Calculated properties

Q: What does r²SCAN give for tetragonal BaCu2O2 (space group No. 141)?
A: The formation energy from the elements is -1.5 eV/atom.

Task: estimate the r²SCAN+rVV10 with HSE06 band edges result for the tetragonal BaCu2O2 (001)/monoclinic Ba2ZnO3 (001) heterojunction, lattice match 2.
Answer: VBM of the film relative to the substrate 1.36 eV and CBM of the film relative to the substrate -0.528 eV

Task: estimate the r²SCAN+rVV10 result for Pd(111) on ZrO2(210) (polar orthorhombic hafnia structure) (remark: this method failed a lab check: a work of adhesion's change between two substrates).
Answer: ideal work of separation 1.42 J m-2, interfacial work of adhesion (bounded above by 2γ of the metal) 1.42 J m-2 and wetting angle 104 degrees

Q: What does r²SCAN+rVV10 with HSE06 band edges give for the tetragonal MgGeAs2 (110)/tetragonal MnO2 (100) heterojunction?
A: The VBM of the film relative to the substrate is 1.16 eV and the CBM of the film relative to the substrate is 0.899 eV.

Task: estimate the r²SCAN+rVV10 result for Pmc21 AlGaN2(100) [wurtzite (11-20)] on I-4 ZnGa2S4(100).
Answer: ideal work of separation 0.495 J m-2, minimum atom–atom distance between film and substrate 2.40 angstrom and interfacial dipole energy 0.529 eV

Task: estimate the r²SCAN result for tetragonal Sc10Pb4N3 (space group No. 139).
Answer: calculated density 6.73 g/cm³, decomposition energy ΔE_d (compound minus competing phases) 13 meV/atom, cohesive energy 5.01 eV/atom and N(E_F) 0.62 per eV per atom

Q: What does r²SCAN+rVV10 with HSE06 band edges give for P63/mmc TaS2(0001) on Pm-3m ScF3(110), fit 3 (remark: this method failed a lab check: a barrier's change between two metals on one substrate)?
A: The n-type barrier height is 3.30 eV and the p-type barrier height is 5.49 eV.

Task: estimate the r²SCAN+rVV10 result for rhombohedral RbNdO2 (0001)/hexagonal ZnO (10-10).
Answer: ideal work of separation 0.367 J m-2, minimum atom–atom distance between film and substrate 3.08 angstrom and interfacial dipole energy -2.78 eV

Q: What does r²SCAN+rVV10 with HSE06 band edges give for the monoclinic HfO2 (10-1)/tetragonal BaTe2 (112) heterojunction?
A: The VBM of the film relative to the substrate is -3.37 eV and the CBM of the film relative to the substrate is 1.22 eV.

Q: What does r²SCAN+rVV10 with HSE06 band edges give for the tetragonal CdGeAs2 (101)/TiO2 (110) [P42/mnm] heterojunction?
A: The VBM of the film relative to the substrate is 2.77 eV and the CBM of the film relative to the substrate is -0.146 eV.

Q: What does r²SCAN+rVV10 give for rhombohedral Bi4Te3 (10-14)/TiO2 (100) [P42/mnm]?
A: The ideal work of separation is 0.425 J m-2, the minimum atom–atom distance between film and substrate is 2.19 angstrom and the interfacial dipole energy is -1.31 eV.

Task: estimate the r²SCAN+rVV10 result for cubic ScPt3 (111)/rhombohedral GeSb2Te4 (0001) (remark: this method failed a lab check: work of separation).
Answer: ideal work of separation 1.43 J m-2